Calculated properties

Cd₂HgS₆Zn₃ (space group P3m1), Cl on the S site (next to 1 Hg and 3 Zn), substitution level 1/18; r2SCAN+D3(BJ)-ATM (remark: doubtful: it includes the strain energy of another functional's geometry); substitution energy E_sub 1.13 eV